Simulation summary

PBE+D3(BJ) predicts that AlB7P8 (#187) has an E_form of 0.14 eV atom⁻¹. PBE predicts that Pb2FeTeO6 (#225) (remark: doubtful: it includes the strain energy of another functional's geometry) has an E_form of -0.95 eV atom⁻¹. r²SCAN predicts that Hg2Zn2S3Se (P3m1) (remark: doubtful: it includes the strain energy of another functional's geometry) has an E_form of -0.52 eV atom⁻¹. PBEsol predicts that Sc5InN6 (#12) has an E_form of -1.67 eV atom⁻¹. PBEsol gives Hf4C3N (#221) (remark: doubtful: it includes the strain energy of another functional's geometry) an E_form of -1.30 eV atom⁻¹. AM05 predicts that TiMoN2 (P63/mmc) has an E_form of -1.30 eV atom⁻¹. r2SCAN+rVV10 gives Ti3Ag5 (P4/mmm) (remark: doubtful: it includes the strain energy of another functional's geometry) an E_form of 0.07 eV atom⁻¹. PBEsol predicts that Ba3Sr2Bi3 (#115) (remark: doubtful: it includes the strain energy of another functional's geometry) has an E_form of -0.67 eV atom⁻¹. PBE+D3(BJ) predicts that MoReS2Se2 (#156) has an E_form of -0.54 eV atom⁻¹. rSCAN gives GaC2N (#17) (remark: doubtful: it includes the strain energy of another functional's geometry) an E_form of 0.67 eV atom⁻¹. revTPSS predicts that Ge4Sn (#119) has an E_form of 0.03 eV atom⁻¹. PBE gives NaLaTi2O6 (#121) an E_form of -3.05 eV atom⁻¹. PBE gives a 2D sheet of NbWVS6 an E_form of -0.90 eV atom⁻¹. PBEsol gives La2CoAlO6 (#123) (remark: doubtful: it includes the strain energy of another functional's geometry) an E_form of -2.88 eV atom⁻¹. WC predicts that AgBi2 (I4/mmm) (remark: doubtful: it includes the strain energy of another functional's geometry) has an E_form of 0.11 eV atom⁻¹. PBE+D3 predicts that In4TeSeS2 (#156) has an E_form of -0.53 eV atom⁻¹. PET-OMat-S (machine-learned potential) predicts that TiMoRu2 (P4/mmm) has an E_form of -0.27 eV atom⁻¹. PBE gives Hf2CS MAX phase (#194) (remark: doubtful: it includes the strain energy of another functional's geometry) an E_form of -1.43 eV atom⁻¹. PET-OMAD-S (machine-learned potential) predicts that TaSiAs (#129) has an E_form of -0.59 eV atom⁻¹. WC gives NaSbSeTe (#160) (remark: doubtful: it includes the strain energy of another functional's geometry) an E_form of -0.53 eV atom⁻¹. PBE predicts that CeZr3 (#221) has an E_form of 0.12 eV atom⁻¹. SevenNet-l3i5 (machine-learned potential) predicts that TlI-type AgCl (#63) has an E_form of -0.42 eV atom⁻¹. When AgCl (Fm-3m) is measured, the formation enthalpy is -127 kJ/mol (298 K). vdW-DF gives β-Cu2P2O7 (C2/m) an E_form of -1.60 eV atom⁻¹. WC gives MgCdZn2S4 (#156) an E_form of -0.92 eV atom⁻¹.